First-principles data

compound & system & functional & remark & ΔEB(Ga 1s, initial state) with respect to the pristine-film Ga average [eV] & initial-state gallium 1s core-electron binding energy minus that of the same atom without the defect [eV] \\
\hline
non-crystalline InGaZnO₄ & Ga atom (bonded to 5 O; to 6 O without the defect; 2.34 Å from the defect) at an O vacancy holding one H (charge -1; as H on metal; the missing O was bonded to 2 In, 1 Ga and 1 Zn; nearest metals In at 1.8 Å, Zn at 1.9 Å, Ga at 2.3 Å, In at 2.6 Å and Zn at 3.0 Å) & r²SCAN & not checked against measurements; a learned potential made the glass; it may ionize in a larger cell; metals trap two of the electrons, and in HSE06 such forms are almost never as stable as charge +1; without the cell's charged background, about 0.2 eV higher per unit of positive charge; with the core hole its sign may differ & -0.21 & 0.25 \\
amorphous In-Ga-Zn-O (In:Ga:Zn = 2:3:1) & Ga atom (with a share of the trapped electrons; neighbours O at 1.88, 1.88 and 1.91 Å; nearest metal In at 2.58 Å; 3.11 Å from the defect) at an O vacancy holding one H (charge -1; as H on metal; the missing O was bonded to 3 In; nearest metals In at 1.8 Å, In at 2.3 Å, In at 2.5 Å, Zn at 2.9 Å and Ga at 3.0 Å) & r²SCAN & not checked against measurements; a learned potential made the glass; metals trap two of the electrons, and in HSE06 such forms are almost never as stable as charge +1; without the cell's charged background, about 0.2 eV higher per unit of positive charge; with the core hole its sign may differ & 0.11 & 0.25 \\
amorphous Ga-Zn mixed oxide with a molar Ga-to-Zn ratio of 5:1 & Ga atom (bonded to 4 O; 2.93 Å from the defect) at an O vacancy holding one H (charge +1; as H on metal; the missing O was bonded to 3 Ga; nearest metals Ga at 1.6 Å, Ga at 2.0 Å, Ga at 3.0 Å, Ga at 3.1 Å and Zn at 3.3 Å) & r²SCAN & not checked against measurements; a learned potential made the glass; includes a lasting rearrangement of the glass; without the cell's charged background, about 0.2 eV higher per unit of positive charge; with the core hole its sign may differ & 0.05 & 0.07 \\
amorphous In-Ga mixed oxide with a molar In-to-Ga ratio of 3:1 & Ga atom (bonded to 4 O; 2.67 Å from the defect) at interstitial H (charge -1; as H on metal; nearest metals In at 1.9 Å, In at 2.0 Å, Ga at 2.7 Å, In at 3.2 Å and In at 3.2 Å) & r²SCAN & not checked against measurements; a learned potential made the glass; usually not the lowest form at this charge; includes a lasting rearrangement of the glass; without the cell's charged background, about 0.2 eV higher per unit of positive charge; with the core hole its sign may differ & 0.16 & 0.31 \\
amorphous In-Ga mixed oxide with a molar In-to-Ga ratio of 1:5 & Ga atom (bonded to 5 O; 3.00 Å from the defect) at interstitial H (charge -1; as H on metal; nearest metals Ga at 1.6 Å, Ga at 2.1 Å, In at 2.9 Å, Ga at 3.0 Å and Ga at 3.0 Å) & r²SCAN & not checked against measurements; a learned potential made the glass; usually not the lowest form at this charge; without the cell's charged background, about 0.2 eV higher per unit of positive charge; with the core hole its sign may differ & -0.01 & 0.02 \\
non-crystalline Ga₂O₃ & Ga atom (with a share of the trapped electrons; neighbours O at 1.88, 1.94 and 1.94 Å; nearest metal Ga at 2.41 Å; 3.41 Å from the defect) at interstitial H (charge -1; as a hydroxyl; nearest metals Ga at 2.4 Å, Ga at 2.5 Å, Ga at 2.7 Å, Ga at 3.3 Å and Ga at 3.3 Å) & r²SCAN & not checked against measurements; a learned potential made the glass; metals trap two of the electrons; includes a lasting rearrangement of the glass; without the cell's charged background, about 0.2 eV higher per unit of positive charge; with the core hole its sign may differ & -0.35 & -0.19 \\
amorphous In-Ga oxide (In:Ga = 1:2) & Ga atom (bonded to 4 O; 3.00 Å from the defect) at interstitial H (charge +1; as a hydroxyl; nearest metals Ga at 2.3 Å, Ga at 2.7 Å, In at 2.7 Å, Ga at 2.8 Å and Ga at 2.9 Å) & r²SCAN & not checked against measurements; a learned potential made the glass; includes a lasting rearrangement of the glass; without the cell's charged background, about 0.2 eV higher per unit of positive charge; with the core hole its sign may differ & 0.15 & 0.04 \\
amorphous In-Ga-Zn oxide (In:Ga:Zn = 1:1:2) & Ga atom (bonded to 4 O; 2.13 Å from the defect) at an O vacancy (charge 0; the missing O was bonded to 2 Ga and 1 Zn; nearest metals Zn at 1.5 Å, Ga at 1.8 Å, Ga at 2.1 Å, Zn at 3.1 Å and Zn at 3.3 Å) & r²SCAN & not checked against measurements; a learned potential made the glass; includes a lasting rearrangement of the glass; with the core hole its sign may differ & -0.14 & -0.16 \\
amorphous Ga-Zn mixed oxide with a molar Ga-to-Zn ratio of 2:1 & Ga atom (bonded to 4 O; 3.68 Å from the defect) at interstitial H (charge +1; as a hydroxyl; nearest metals Ga at 2.3 Å, Ga at 2.6 Å, Ga at 2.7 Å, Ga at 3.1 Å and Ga at 3.3 Å) & r²SCAN & not checked against measurements; a learned potential made the glass; includes a lasting rearrangement of the glass; without the cell's charged background, about 0.2 eV higher per unit of positive charge; with the core hole its sign may differ & -0.15 & 0.08 \\
amorphous In-Ga-Zn oxide (In:Ga:Zn = 1:2:1) & Ga atom (neighbours O at 1.90, 1.91, 1.94 and 2.12 Å; H at 1.58 Å; nearest metal Zn at 2.90 Å; 1.58 Å from the defect) at an O vacancy with one H 3.5 Å away (charge -1; as H on metal; the missing O was bonded to 1 In and 2 Ga; the metals nearest to the vacant site are In at 1.5 Å, Ga at 1.7 Å, In at 2.6 Å, Ga at 2.9 Å and Ga at 3.2 Å) & r²SCAN & not checked against measurements; a learned potential made the glass; metals trap two of the electrons, and in HSE06 such forms are almost never as stable as charge +1; without the cell's charged background, about 0.2 eV higher per unit of positive charge; with the core hole its sign may differ & -0.52 & -0.43 \\
amorphous In-Ga-Zn-O (In:Ga:Zn = 3:2:1) & Ga atom (bonded to 4 O and 1 H; to 4 O without the defect; 1.78 Å from the defect) at an O vacancy holding two H (charge +2; as one H on metal and a hydroxyl; the missing O was bonded to 1 In, 1 Ga and 1 Zn; nearest metals Zn at 1.9 Å, Ga at 1.9 Å, In at 2.3 Å, Ga at 3.3 Å and In at 3.7 Å) & r²SCAN & not checked against measurements; a learned potential made the glass; without the cell's charged background, about 0.2 eV higher per unit of positive charge; with the core hole its sign may differ & 0.67 & 0.82 \\